DFT results

MgAs2O6 in P-31m by mBJ => calculated difference between the lowest direct gap and the fundamental band gap in mBJ 0.09 eV
NaAlTe2 in I-42d by mBJ => calculated difference between the lowest direct gap and the fundamental band gap in mBJ 0.11 eV
cubic vacancy-ordered double perovskite rubidium hexaiodotellurate by mBJ => calculated difference between the lowest direct gap and the fundamental band gap in mBJ 0.31 eV
hexagonal magnesium boron nitride by mBJ => calculated difference between the lowest direct gap and the fundamental band gap in mBJ 0.00 eV
Sc2SiI2 in R-3m by mBJ => calculated difference between the lowest direct gap and the fundamental band gap in mBJ 0.61 eV
WSeBr in F-43m by mBJ => calculated difference between the lowest direct gap and the fundamental band gap in mBJ 0.00 eV